A neutral missing Ga atom (next to 1 Ga and 3 Se) in Ga2TeSe in P-6m2 (32-atom supercell) was studied in rev-vdW-DF2, where its mean outward shift of the defect site's first shell of neighbours equals 0.067 Å and its largest shift of a host atom equals 0.762 Å.
Within DFT-PBEsol, Y2Co3Rh in R-3m (remark: not the ground state) is found to have a density of 8.305 g/cm³, a mean distance to the nearest neighbour of 2.639 Å, a lattice constant a of 4.944 Å, a lattice constant c of 12.96 Å and a mean distance from Co to its 6 nearest neighbours of 2.511 Å.
The (11-20) surface of La2NiCuGe2 in P-6m2 (6.2 Å film) was studied in DFT (r2SCAN), where its surface energy equals 1.35 J/m2.
Within MGGAC, a freestanding sheet of Ge2SeTe in R3m (1 monolayer) is found to have a calculated smallest direct gap of 1.735 eV.
The (110) surface of RhSn2 in Fm-3m (11.2 Å film) was studied in hybrid DFT (HSE06), where its work function equals 4.51 eV.
Within hybrid DFT (HSE06), a (110) slab of Pd8Sn in I4/mmm (5.9 Å thick layer) is found to have a density of states within about 0.2 eV of the Fermi level of 0.476 states/eV per atom.
Within MN15-L, Re substituting for Pt (4-fold site) in Pt2Si in P31m (1 in 18) is found to have a density of states within about 0.4 eV of the Fermi level of 0.282 states/eV per atom.
Within HSE12, a (001) slab of silver antimony sulfide in P2/c (10.8 Å thick layer) is found to have an ionization energy of 6.07 eV.